DFT results

[a collision-limit estimate on ωB97M-V//PBE0-D3(BJ) with Lindemann falloff] the gas-phase reaction AlH2(N(CH3)2) → AlH2 + N(CH3)2 (remark: not checked against measurements): log10(k_max / s⁻¹) at 300 °C in 100 Pa N₂, with k_max an upper bound on the rate constant = -17.7
[a collision-limit estimate on ωB97M(2)//PBE0-D3(BJ) with Lindemann falloff] gas-phase reaction Al(N(CH3)2)2(EtCp) → Al(N(CH3)2)(EtCp) + N(CH3)2 (remark: not checked against measurements): log10(k_max / s⁻¹) at 300 °C in 100 Pa N₂, with k_max an upper bound on the rate constant = -12.2
[a collision-limit estimate on ωB97M(2)//PBE0-D3(BJ) with Lindemann falloff] gas-phase reaction Ru(cymene)(chd) → Ru(cyclo[C(CH3)CHCHC(CHCH3)CHCH])(chd) + CH3, chd: 1,3-cyclohexadiene, cymene: p-cymene (remark: not checked against measurements): log10(k_max / s⁻¹) at 300 °C in 100 Pa N₂, with k_max an upper bound on the rate constant = -11.2
[a collision-limit estimate on PBE0-D3(BJ) with Lindemann falloff] gas-phase reaction Ni(Me-amd)2 → Ni(Me-amd) + Me-amd, Me-amd: N,N'-dimethylacetamidinate (remark: not checked against measurements): log10(k_max / s⁻¹) at 300 °C in 100 Pa N₂, with k_max an upper bound on the rate constant = -10.3
[a collision-limit estimate on CCSD(T)//PBE0-D3(BJ) with Lindemann falloff] the gas-phase reaction RuCl2(CO)3 → RuCl2(CO)2 + CO (remark: not checked against measurements): log10(k_max / s⁻¹) at 300 °C in 100 Pa N₂, with k_max an upper bound on the rate constant = 4.2
[a collision-limit estimate on ωB97M(2)//PBE0-D3(BJ) with Lindemann falloff] gas-phase reaction CoH(PF3)4 → CoH(PF3)3 + PF3 (remark: not checked against measurements): log10(k_max / s⁻¹) at 300 °C in 100 Pa N₂, with k_max an upper bound on the rate constant = -1.1
[a collision-limit estimate on PBE0-D3(BJ) with Lindemann falloff] the gas-phase reaction CH2C(NH2)NH2 → CH2CNH2 + NH2 (remark: not checked against measurements): log10(k_max / s⁻¹) at 300 °C in 100 Pa N₂, with k_max an upper bound on the rate constant = -18.6
[a collision-limit estimate on ωB97M(2)//PBE0-D3(BJ) with Lindemann falloff] gas-phase reaction SiH3OCH(CH3)2 → SiH2OCH(CH3)2 + H (remark: not checked against measurements): log10(k_max / s⁻¹) at 300 °C in 100 Pa N₂, with k_max an upper bound on the rate constant = -18.5